First-principles data

reaction of GeCl₃F with HF to form GeCl₂F₂ and HCl in the gas phase; transition-state theory with Eckart tunneling on r2SCAN-D4//ωB97X-D3(BJ) (remark: the same calculation in ωB97M-V missed its lab check on rates); log10 of the high-pressure-limit rate constant (cm³ molecule⁻¹ s⁻¹) at 100 °C: -24.7; log10 of the high-pressure-limit rate constant (cm³ molecule⁻¹ s⁻¹) at 200 °C: -22.3; log10 of the high-pressure-limit rate constant (cm³ molecule⁻¹ s⁻¹) at 300 °C: -20.7; log10 of the high-pressure-limit rate constant (cm³ molecule⁻¹ s⁻¹) at 400 °C: -19.6
gaseous Sn(iPr)(NMe2), name: (dimethylamido)(isopropyl)tin; G0W0@ωB97X-D3(BJ)//ωB97X-D3(BJ); ionization energy of occupied level 1, counted from the highest, degenerate levels grouped: 7.8 eV
hexagonal La2O3 in P-3m1, F on O's site next to a vacancy of O, charge -3, spin 1, on the O site with 6 La at a mean 2.73 Å and the O site with 4 La at a mean 2.39 Å, about C1 symmetry, nucleus: F with 6 La at 2.64 to 2.95 Å and 1 O at 2.98 Å, part of the defect, 2.91 Å from the atom with the most spin; DD-PBE0 on HSE06 geometries (remark: the ground state is unsure); isotropic ¹⁹F hyperfine coupling constant: 38.3 MHz; axial component b of the fluorine-19 hyperfine interaction (A∥ = a_iso + 2b): 4.75 MHz; integrated spin magnetization in the atom's Voronoi volume: 0.072 electrons
Al3Sc in Pm-3m, randomly placed Mg atoms on Al sites, 5.8 per 100 lattice sites, or 8% of the Al sites; r2SCAN on PBEsol geometries; approx. Sc share of PDOS(E_F): 73 %; approx. Al share of PDOS(E_F): 26 %; approx. Mg share of PDOS(E_F): 2 %
Ta in Im-3m, Pdᵢ migration; RPBE on r2SCAN geometries (remark: not checked against measurements); solution energy at the highest saddle point, relative to bulk Pd: 3.41 eV
θ-Al2O3 in C2/m, Hf on Al's site next to N on O's site, charge -1, spin 1/2, on the Al site with 6 O at a mean 1.93 Å and the O site with 4 Al at a mean 1.93 Å, about Cs symmetry, nucleus: Al with 6 O at 1.83 to 2.02 Å, 4.44 Å from the atom with the most spin; r2SCAN on HSE06 geometries (remark: the isotropic part lacks core polarization); isotropic hyperfine parameter a for ²⁷Al: 42.0 MHz; ²⁷Al dipolar hyperfine coupling b (A_∥ = a_iso + 2b): 1.72 MHz
α-cristobalite SiO2(101) with 4.9 single silanols per nm², band of the Si-O stretch of O bonded to Hf and Si (one mode per cell) at the reacting site after the step Hf-O-H* + InMe3 → Hf-O-InMe2* + CH4 (earlier: HfCl4 binds at O-H and loses Cl as HCl, then H2O replaces the grafted group's Cl with OH, releasing HCl (three times)), 1.6 nm² cell; rev-vdW-DF2 (remark: not checked against measurements; the product may have lower forms); integrated IR absorption intensity per cell, polarised along the surface normal: 220 km/mol
indium zinc oxide (amorphous, 1 In per 5 Zn), O atom (of a hydroxyl; neighbours Zn at 1.92 Å (which has 4 O), Zn at 1.93 Å (3 O); H at 0.994 Å; 0.99 Å from the defect) at interstitial H (charge -1; as a hydroxyl; nearest metals Zn at 2.5 Å, Zn at 2.5 Å, Zn at 2.5 Å, Zn at 2.6 Å and Zn at 3.1 Å); HSE06 on r2SCAN geometries (remark: such values missed their lab check; a learned potential made the glass; it may ionize in a larger cell; metals trap two of the electrons, and in HSE06 such forms are almost never as stable as charge +1); electric quadrupole coupling constant C_Q of the O-17 nucleus: -5.04 MHz; asymmetry parameter η of the electric field gradient tensor: 0.89
As vacancy near the As-terminated In₀.₅Ga₀.₅As(001)/Al₂O₃ interface, interface 1, upper (001) surface of In₀.₅Ga₀.₅As, As-terminated, adjoining Al₂O₃: site 3.8 Å within In₀.₅Ga₀.₅As, bonded to 2 Ga + 2 In; HISS (remark: one site in one model; a metastable level in HSE06; includes a wider rearrangement of the stack; not converged with the cell's size; the same calculation in HSE06 missed its lab check); thermodynamic charge transition level ε(0/-1) referenced to the In₀.₅Ga₀.₅As valence band maximum: 0.56 eV
rhombohedral LaAlO₃, complex formed by O-site F and a La vacancy, lowest-energy configuration for each charge state; DD-r2SCAN (remark: rough, as the host's stress is far from linear; not checked against measurements); lowest principal value of the force dipole tensor at defect charge q = -2, Fermi level at the top of the valence band (positive when it dilates the crystal): -6.8 eV; elastic dipole tensor, middle principal component, q = -2, E_F at VBM, positive if the defect expands the lattice: 0.6 eV; elastic dipole tensor, max. principal value (q = -2, E_F at VBM, > 0 for expansion): 4.6 eV
diamond(100)(2×1) + 7.9 O/nm², adsorbed on the bare symmetric-dimer surface, A = 1.01 nm² per surface cell; r2SCAN+rVV10 (remark: a rebuilt layer, which a real surface needn't reach; r2SCAN+rVV10's magnetism here may be an artefact); Bader charge state (average net charge) of newly added O attached to 2 C: -1.00 e
Ru in P6₃/mmc, (11-20) equi-biaxial tensile straining with free Poisson relaxation perpendicular to the plane; DFT-r2SCAN (remark: past the first instability in r2SCAN); in-plane Cauchy stress (σ_1 + σ_2)/2 under 8% biaxial strain: 39.4 GPa; in-plane Cauchy stress (σ_1 + σ_2)/2 under 10% biaxial strain: 44.0 GPa; in-plane Cauchy stress (σ_1 + σ_2)/2 under 12% biaxial strain: 46.7 GPa; in-plane Cauchy stress (σ_1 + σ_2)/2 under 14% biaxial strain: 47.6 GPa; in-plane Cauchy stress (σ_1 + σ_2)/2 under 15% biaxial strain: 47.2 GPa; in-plane Cauchy stress (σ_1 + σ_2)/2 under 16% biaxial strain: 41.8 GPa
GB diffusion of F in fcc Ir, Σ9 (221)[1-10] symmetric tilt boundary; DFT-PBEsol (remark: the same calculation in r2SCAN missed its lab check); segregation energy relative to the most stable site in bulk Ir (negative = favourable): -1.74 eV
beta-Ga2O3 in C2/m, C on O's site next to Mg on Ga's site, charge +2, spin 1/2, on the O site with 3 Ga at a mean 1.91 Å and the Ga site with 6 O at a mean 2.00 Å, about C1 symmetry, nucleus: O with 1 C at 1.40 Å and 2 Ga at 1.95 to 2.05 Å, 1.4 Å from the atom with the most spin; r2SCAN on HSE06 geometries (remark: in a test radical the isotropic part was over 25% off the all-electron value); isotropic ¹⁷O hyperfine constant A_iso: -35.0 MHz; electron–nuclear dipolar coupling constant T for ¹⁷O (A∥ = A_iso + 2T): -16.1 MHz
OH⁻ attack on Si(SiH₃)₃–Br (molecular model of silicon after a halogen etch) in water with rupture of the Si–Br bond, direct mechanism with no adduct intermediate, 3 additional explicit waters, etchant concentration 1 mol/L; B3LYP-D4/C-PCM (remark: this method missed its lab check; rough, as its top isn't a saddle); free-energy increase ΔG at 25 °C between the two states identified by ωB97M-V as setting the barrier: 38.0 kJ mol⁻¹
amorphous In-Ga-Zn oxide (In:Ga:Zn = 3:2:1), In atom (with a share of the trapped electrons; neighbours O at 2.16, 2.19, 2.26 and 2.38 Å; nearest metal In at 3.12 Å; 3.23 Å from the defect) at interstitial H (charge -1; as a hydroxyl; nearest metals Ga at 2.5 Å, In at 2.6 Å, Zn at 2.6 Å, Zn at 3.0 Å and In at 3.1 Å); DFT-r2SCAN (remark: not checked against measurements; a learned potential made the glass; it may ionize in a larger cell; metals trap two of the electrons, and in HSE06 such forms are almost never as stable as charge +1; includes a lasting rearrangement of the glass; without the cell's charged background, about 0.2 eV higher per unit of positive charge; with the core hole its sign may differ); initial-state In 1s core-level binding energy shift relative to the In average in the defect-free film: 0.36 eV; defect-induced initial-state shift in the In 1s binding energy of the same atom: 0.25 eV
bare (111)-oriented nickel surface, ordered monolayer of the phosphonic acid C11H26NO3P (R-PO(OH)2 → RPO3H* + ½ H2, R = 11-aminoundecyl), 3.21 molecules/nm², 1 per cell; r2SCAN+rVV10 on rev-vdW-DF2 geometries (remark: this kind of calculation missed its lab check; such changes were mostly too negative); ΔWF upon coating: -1.46 eV
Mo in Im-3m, Cl-N pair (Cl on Mo's site and interstitial N), supercell, N_sites = 108; PBEsol on rescaled r2SCAN geometries (remark: not checked against measurements; the interaction reaches far, so further shells and periodic images may matter; only an order of magnitude, with no vibrational entropy); log₁₀ K_eq for the pairing reaction X + Y ⇌ XY at 100 °C (dilute limit, concentrations normalized per host atom): 15.8; log₁₀ K_eq for the pairing reaction X + Y ⇌ XY at 400 °C (dilute limit, concentrations normalized per host atom): 8.6
AlN with dual cation substitution by Li (16.7%) and Ta (16.7%) in the layered-hexagonal (h-BN-type) phase, layers held planar, zero external stress, random alloy modelled by one Al₃₂Li₈Ta₈N₄₈ SQS; HSE06 on r2SCAN+rVV10 geometries (remark: this method missed its lab check); theoretical energy gap (counting any defect levels): 1.93 eV
W2C in P-31m, Sb on W's site; RPBE on r2SCAN geometries (remark: not checked against measurements); Sb impurity formation energy, referenced to bulk Sb and bulk W: 4.37 eV
wurtzite BeO with Zn on 25% of the cation sites, stress-free, one quasi-random Be36Zn12O48 cell, uniform polarization reversal through the layered hexagonal structure; DFT (LDA) (remark: the same calculation in r2SCAN+rVV10 missed its lab check; real films switch at far lower fields); intrinsic E_c from the steepest slope of the path (forward): 43.2 MV/cm; intrinsic coercive field from the maximum slope of the switching path, backward: 41.2 MV/cm
Si(100)-(2×1), with one NH2 and one H on each dimer, and every NH2 on the same side of the row, reaction N-H* + ZrCp(NMe2)3 → N-Zr(C5H5)(NMe2)2* + HNMe2 (first ligand exchange), 1.18 nm² cell; transition-state theory on rev-vdW-DF2//r2SCAN+rVV10 (remark: r2SCAN+rVV10 missed its lab check on barriers); base-10 log of the elementary-step rate constant, in s⁻¹, from the adsorbed initial state at 100 °C: 6.7; base-10 log of the elementary-step rate constant, in s⁻¹, from the adsorbed initial state at 200 °C: 7.7; base-10 log of the elementary-step rate constant, in s⁻¹, from the adsorbed initial state at 300 °C: 8.3; base-10 log of the elementary-step rate constant, in s⁻¹, from the adsorbed initial state at 400 °C: 8.7
F dopant at the O site of amorphous In-Zn-O with cation ratio In:Zn = 1:3, at an O site with original Zn–O bonds of 1.99 and 2.02 Å and In–O bonds of 2.13 and 2.30 Å; DFT-HSE06 (remark: a learned potential made the glass; not checked against measurements; one site in one model; includes a lasting rearrangement of the glass); Fermi level, counted upwards from the conduction band minimum, at which the ion takes two electrons and parts into a neutral O vacancy and a distant ion (charge +1): 0.92 eV
YAG (Y₃Al₅O₁₂) in Ia-3d, interstitial Ag atom; DD-RSH-CAM (remark: a lower state may be missing; less sure for a partly filled d or f shell; the host's gap may be too wide; this method missed its lab check); (3+/2+) level relative to the valence band maximum: 1.68 eV; (3+/2+) level's depth below the conduction band minimum: 6.40 eV; (2+/1+) level relative to the valence band maximum: 2.32 eV; (2+/1+) level's depth below the conduction band minimum: 5.76 eV